{"compound": "monoclinic Pb4TiO6", "space_group": "Cc, #9", "method": "r²SCAN", "bulk modulus [GPa]": 33}
{"compound": "trigonal MgSi4C4O", "space_group": "P3m1, #156", "method": "r2SCAN+rVV10", "volume [Å³/atom]": 10.2}
{"compound": "tetragonal Li2BeO2", "space_group": "I-42d, #122", "system": "neutral O-site vacancy", "method": "r²SCAN", "change of the net moment by a vacancy [μB]": 0.00}
{"compound": "orthorhombic BaMgSe2", "space_group": "Pnma, #62", "method": "r2SCAN+rVV10", "volume [Å³/atom]": 29.3}